DFT results

| crystal | symmetry | functional | result |
|---|---|---|---|
| Ca₂Rh₄PtB₄ | #69 | r²SCAN | mean Bader atomic volume of calcium 12.8 Å3; mean Bader atomic volume of rhodium 17.2 Å3; mean Bader atomic volume of platinum 21.2 Å3; mean Bader atomic volume of boron 8.9 Å3 |
| Li₂Cu₂HfS₄ | #12 | r²SCAN | mean Bader atomic volume of lithium 3.9 Å3; mean Bader atomic volume of copper 12.6 Å3; mean Bader atomic volume of hafnium 12.1 Å3; mean Bader atomic volume of sulfur 26.8 Å3 |
| HgNpO₂(TeO₃)₂ | #12 | r2SCAN+rVV10 | mean Bader atomic volume of mercury 20.4 Å3; mean Bader atomic volume of neptunium 14.4 Å3; mean Bader atomic volume of tellurium 17.7 Å3; mean Bader atomic volume of oxygen 14.5 Å3 |
| SiOF₂ | #4 | r2SCAN+rVV10 | mean Bader atomic volume of silicon 2.7 Å3; mean Bader atomic volume of oxygen 17.5 Å3; mean Bader atomic volume of fluorine 16.3 Å3 |
| Rh₂SnSb | #26 | r²SCAN | mean Bader atomic volume of rhodium 18.3 Å3; mean Bader atomic volume of tin 17.8 Å3; mean Bader atomic volume of antimony 19.8 Å3 |
| Na₃Tl(NO₃)₄ | #155 | r²SCAN | mean Bader atomic volume of sodium 8.6 Å3; mean Bader atomic volume of thallium 27.7 Å3; mean Bader atomic volume of nitrogen 6.0 Å3; mean Bader atomic volume of oxygen 16.5 Å3 |
| Fe₂RhPt₆ | #12 | r²SCAN | mean Bader atomic volume of iron 9.7 Å3; mean Bader atomic volume of rhodium 14.2 Å3; mean Bader atomic volume of platinum 16.4 Å3 |
| Rb₂CaNpTe₄ | #10 | r2SCAN+rVV10 | mean Bader atomic volume of rubidium 30.1 Å3; mean Bader atomic volume of calcium 14.9 Å3; mean Bader atomic volume of neptunium 22.8 Å3; mean Bader atomic volume of tellurium 51.4 Å3 |
| Mg₃MnN₃ | #63 | r²SCAN | mean Bader atomic volume of magnesium 5.2 Å3; mean Bader atomic volume of manganese 15.2 Å3; mean Bader atomic volume of nitrogen 16.6 Å3 |
| Sc6RhO12 | R-3 | r²SCAN | mean Bader atomic volume of scandium 8.4 Å3; mean Bader atomic volume of rhodium 9.7 Å3; mean Bader atomic volume of oxygen 12.8 Å3 |
| K₃NaFe₂O₈ | #164 | r2SCAN+U | mean Bader atomic volume of potassium 19.0 Å3; mean Bader atomic volume of sodium 7.8 Å3; mean Bader atomic volume of iron 7.5 Å3; mean Bader atomic volume of oxygen 17.0 Å3 |
| YbAu₂ | #139 | r²SCAN | mean Bader atomic volume of ytterbium 14.7 Å3; mean Bader atomic volume of gold 23.9 Å3 |